DFT results

With r²SCAN+SOC, we obtain for ordered Zr0.5Ti0.5PtSi (R3m, No. 160) (remark: doubtful: it includes the strain energy of another functional's geometry) a formation energy of -1.09 eV/atom.
Calculations on the (110) surface of Ni3In4 (C2/m) (7.8 Å film) with hybrid DFT (HSE06) (remark: doubtful: it includes the strain energy of another functional's geometry) yield a surface energy of 1.11 J/m2.
With DFT (r2SCAN), we obtain for the (100) surface of Cs2NiPo2 (Immm, No. 71) (7.9 Å film) a work function of 1.96 eV.
Calculations on platinum-site hafnium (HfPt) in pyrite PtN2 (1 in 8) with DFT (r2SCAN) yield a calculated widest gap near the Fermi level of 0.754 eV and a calculated gap between filled and empty levels of 0.754 eV.
With DFT-PBEsol, we obtain for a film, in (010) orientation, of ScHf5C6 (about 10 Å thick ({110} on the underlying cubic axes), with Ti for the outermost Hf) a mean distance to the nearest neighbour of 2.170 Å, a height between the outermost atoms of 7.961 Å and a distance from a replaced site to the nearest atom of the rest of the film of 2.054 Å.
Calculations on a neutral missing yttrium atom (VY) (site 3 of 3) in LaY3O6 (R3, No. 146) (70-atom cell) with DFT (LDA) yield a calculated widest gap near the Fermi level of 3.696 eV and a calculated gap between filled and empty levels of 0.320 eV.
With DFT-PBEsol, we obtain for Co3In2O8 (C2/m, No. 12) a density of states within about 0.4 eV of the Fermi level of 0.616 states/eV per atom, a spin polarisation near the Fermi level of -32.45 %, a shear modulus (Hill average) of 69.24 GPa, a Young's modulus (Hill average) of 185.3 GPa, a largest spin moment on one atom of 0.341 μB and a Poisson's ratio (Hill average) of 0.339.
In experiments on ZnS (P63mc), the band gap is 3.91 eV (2H, 2 K, gap at Gamma). With SCAN+rVV10, we obtain for hexagonal ZnS a calculated widest gap near the Fermi level of 2.695 eV and a calculated gap between filled and empty levels of 2.695 eV.
Calculations on the (101) surface of Ti5AlPb2 (I4/mcm) (6.9 Å film) with HISS yield a calculated band gap of 0.00 eV.
With hybrid DFT (HSE06), we obtain for gold-site indium (InAu) in Pd2Au2Bi (P4/mbm, No. 127) (1 in 12) a density of states within about 0.4 eV of the Fermi level of 0.321 states/eV per atom.
With DFT (LDA), we obtain for Ge substituting for C (next to 2 Mo, 1 Ti and 3 Zr) in Zr2TiMoC4 (P-1) (1 in 16) a density of states within about 0.4 eV of the Fermi level of 0.330 states/eV per atom.
Calculations on a neutral missing yttrium atom (VY) in Mg2YSi2 (P4/mmm, No. 123) (30-atom cell, from the pure elements) with DFT (r2SCAN) yield a formation energy of 3.56 eV.
Calculations on ruthenium-site cobalt (CoRu) in Ti4RuNi3 (P4/mmm, No. 123) (1 in 4) with DFT (r2SCAN) yield a lattice constant a of 4.258 Å, a lattice constant c of 5.971 Å, a mean distance from the doped site to its 8 nearest neighbours of 2.548 Å and a change in volume per atom of -0.777 %.
Calculations on the (010) surface of ScBiS2 (C2/c, No. 15) (9.1 Å film) with DFT-PBEsol yield a work function of 4.30 eV.
With DFT-PBEsol, we obtain for scandium-site yttrium (YSc) (site 2 of 4) in Sc6CoAg2 (Amm2, No. 38) (1 in 18) (remark: doubtful: it relaxed to a cell whose proportions differ from the given one's by over 8%) a substitution energy of 0.20 eV.
With DFT-PBEsol, we obtain for a neutral zinc-on-germanium antisite (ZnGe) (site 1 of 3) in Sr2Zn3SnGe4 (P-4m2, No. 115) (30-atom cell) a density of states within about 0.4 eV of the Fermi level of 0.288 states/eV per atom.
Calculations on the (0001) surface of TaAlSi (P3212, No. 153) (13.5 Å film) with MS-B86bl yield a density of states within about 0.2 eV of the Fermi level of 0.485 states/eV per atom.
With DFT-PBEsol, we obtain for V3Ag2 (Fmmm, No. 69) (remark: doubtful: it relaxed to a cell whose proportions differ from the given one's by over 8%) a density of states within about 0.4 eV of the Fermi level of 0.829 states/eV per atom.
With DFT (r2SCAN), we obtain for In substituting for Ga (site 2 of 3) in La2Rh3CuGa4 (P-4m2) (1 in 16) a substitution energy of 0.49 eV.
Calculations on TlSbO4 (Cmmm) with GW (G0W0@r²SCAN) yield a calculated band gap of 1.03 eV.
With DFT-PBEsol, we obtain for a neutral Cu vacancy (site 3 of 3) in AgCu2 (C2/m) (36-atom cell, Ag-rich) (remark: doubtful: it relaxed to a cell whose proportions differ from the given one's by over 8%) a formation energy of 1.05 eV.
Calculations on CuGaAl (P4/nmm, No. 129) with BEEF-vdW yield a density of states within about 0.2 eV of the Fermi level of 0.287 states/eV per atom.
Calculations on O substituting for Se in 2H-TaSe2 (P63/mmc) (1 in 16) with rVV10 yield a density of states within about 0.4 eV of the Fermi level of 0.650 states/eV per atom.
Calculations on the (010) surface of Pd3Ag4 (Immm, No. 71) (4.0 Å film) with hybrid DFT (HSE06) yield a calculated band gap of 0.00 eV.